Computed values

optB88-vdW//rev-vdW-DF2 predicts that the reaction MoO(Cp)* → Mo(Cp)* + O* on Mo(321) (remark: this method puts whole depositions too far uphill) has a surface reaction energy ΔE, each adsorbate in its own cell of 0.07 eV.
RPBE//rev-vdW-DF2 predicts that the elementary step CCHCH₂CHCCH₂CH₂CHO* + * → CCHCH₂CCCH₂CH₂CHO* + H* on Ru(0001) (remark: not checked against measurements) has a surface reaction energy ΔE, each adsorbate in its own cell of -0.77 eV.